According to r2SCAN meta-GGA, Y2Rh2Sn (Immm) has a Fermi-level density of states g(E_F) in the presence of SOC of 0.69 per eV per atom.

At the r²SCAN+rVV10 shifted to the HSE06 gap level, C12S2Cl10 (C2/c) shows a lowest photon energy with direct absorption coefficient α_dir ≥ 1 μm⁻¹ of 3.64 eV, a calculated absorption onset relative to the band gap of 0.12 eV, a lowest photon energy with direct absorption coefficient α_dir ≥ 10 μm⁻¹ of 3.71 eV, an α_direct at λ = 589 nm of 0.00 per μm and a limiting efficiency of a 0.5-micrometre-thick solar cell based on the direct absorption spectrum of 0.7 %.